Calculated properties

At the GGA-PBEsol level, Co on Ge's site in diamond-cubic Ge (Fd-3m) (neutral, 1 unpaired electron) (remark: from a small supercell, whose images affect the defect strongly) shows a distance from Co to Ge (the 3 nearest Ge) of 2.28 Å and a distance from Co to Ge (the 4th nearest Ge) of 2.28 Å.